First-principles data

According to DFT (r2SCAN), Cu2AuSiS4 (I-42m) has a band centre from the Fermi level (filled shells, S 3p) of -4.11 eV.

According to DFT (r2SCAN), CaNiCu11 (C2/m) (remark: metallic, and in good metals electrons carry most of the heat) has a bulk over shear modulus of 2.65, a longitudinal sound speed of 4.93 km/s, a transverse sound speed of 2.47 km/s, a mean sound speed of 2.77 km/s, a Debye temperature of 352 K and a minimum lattice thermal conductivity of 1.0 W/(m K).

According to r2SCAN+rVV10, rubidium samarium selenide (RbSmSe2) (R-3m) has an electron mass (in the ab plane) of 0.46 m_e and an electron mass (along c) of 0.70 m_e.

According to DFT (r2SCAN), CrB-type ZrAl has a mean Bader charge (Zr) of 0.99 e and a mean Bader charge (Al) of -0.99 e.

At the r2SCAN+rVV10 level, La4Bi2AsSe (P2/m) shows a states at Fermi level with spin-orbit coupling of 0.32 per eV per atom.

According to DFT (r2SCAN), platinum tin antimonide (Pt6SnSb) (P4/mmm) has a permittivity at 633 nm (ε1) of 25 and a permittivity at 633 nm (ε2) of 32.

At the DFT (r2SCAN) level, TmPdGe (Imm2) shows a shear modulus of 50.8 GPa, a Young's modulus of 133 GPa, a Poisson ratio of 0.31, a density of 10.3 g/cm³, a hydrostatic bulk modulus of 112 GPa and a universal anisotropy index of 0.25.

According to r2SCAN+rVV10, silver lead ruthenium bromide (Ag2PbRuBr8) (P2/m) has a quadrupole coupling size (Ru) of 103 MHz and a highest NQR line (Ru) of 29.1 MHz.

According to DFT (r2SCAN), ScVRu2 (P4/mmm) has a states at the Fermi level per eV per atom of its element (Sc 3d) of 0.15, a states at the Fermi level per eV per atom of its element (V 3d) of 0.50 and a states at the Fermi level per eV per atom of its element (Ru 4d) of 0.16.

According to DFT (r2SCAN), lanthanum copper silicide (La8CuSi2) (C2/m) has an elastic constant (C44) of 26.4 GPa, an elastic constant (C55) of 14.9 GPa, an elastic constant (C66) of 23.0 GPa, an elastic constant (C15) of -9.5 GPa, an elastic constant (C25) of -0.6 GPa and an elastic constant (C35) of -2.9 GPa.

According to DFT (r2SCAN), Ca2PtIn3 intermetallic (P63/mmc) has a field gradient Vzz (Ca) of 0.81 ×10²¹ V/m², a field gradient's asymmetry (Ca) of 0.00, a quadrupole coupling size (Ca) of 0.800 MHz, a highest NQR line (Ca) of 0.171 MHz, a field gradient Vzz (In) of -9.90 ×10²¹ V/m² and a field gradient's asymmetry (In) of 0.24.

According to DFT (r2SCAN), nickel platinum antimonide (NiPtSb4) (P2/m) has an elastic constant (C46) of 4.4 GPa.

At the r2SCAN+rVV10 level, CsAgO (I4/mmm) shows an electrons per atom (filled shells, Cs 5p) of 5.9, a band centre from the valence band top (filled shells, Cs 5p) of -8.14 eV, an electrons per atom (filled shells, Ag 4d) of 9.7, a band centre from the valence band top (filled shells, Ag 4d) of -3.46 eV, an electrons per atom (filled shells, O 2p) of 5.2 and a band centre from the valence band top (filled shells, O 2p) of -2.11 eV.

According to DFT (r2SCAN), Ag6ZnSn intermetallic (Amm2) has a plasma frequency of 7.21 eV, a rms Fermi velocity of 11.5 ×10⁵ m/s, a resistivity times mean free path of 11.2 ×10⁻¹⁶ Ω m², a lowest plasma frequency of 6.81 eV, a highest plasma frequency of 7.62 eV and a resistivity times mean free path along best axis of 10.2 ×10⁻¹⁶ Ω m².

According to DFT (r2SCAN), tantalum niobium oxide (TaNbO5) (Cc) has a bulk modulus of 113 GPa.

According to hybrid DFT (HSE06), Li2ErSbS4 (P2/m) (remark: 4f levels left out) has a calculated band gap of 2.0 eV.